Computed values

| Formula | Space group | Case | Theory | Shortest Na–O interatomic distance [Å] | Separation of sodium from its 2nd nearest neighbouring oxygen atom [Å] | Separation between sodium and its 3rd closest neighbouring oxygen atom [Å] | d(Na–O) for the 4th nearest O atom [Å] | d(Na–O) for the 5th nearest O atom [Å] | d(Na–O) for the 6th nearest O atom [Å] |
|---|---|---|---|---|---|---|---|---|---|
| β-gallium sesquioxide | C2/m, monoclinic | sodium substitutional on gallium (NaGa), neutral defect on the octahedrally coordinated Ga site | HSE06 | 2.05 | 2.12 | 2.15 | 2.24 | 2.26 | 2.30 |